Simulation summary

Q: What does WC give for Ga substituting for Ge (Ga_Ge) in orthorhombic ordered Ge0.5Si0.5O2 (C2221) (1 in every 4 substituted) (remark: doubtful: it includes the strain energy of another functional's geometry)?
A: The ΔE_sub is 2.38 eV.

Task: estimate the MACE-MPA-0 (machine-learned potential) result for Al substituting for Sn (site 5 of 6) in Sn6Ge3Si5 (P1) (1 in 12).
Answer: ΔE_sub 0.22 eV

Q: What does PET-MAD-S 1.6+D3(BJ) (machine-learned potential) give for As substituting for Se (As_Se) (site 2 of 5) in trigonal ordered MoSe1.25Te0.75 (P3m1) (1 in every 15 substituted)?
A: The ΔE_sub is 0.89 eV.

Q: What does PET-OMat-S (machine-learned potential) give for Mn substituting for Mg (Mn_Mg) in hexagonal FeMgB4 (P6/mmm) (1 in every 4 substituted)?
A: The ΔE_sub is 0.14 eV.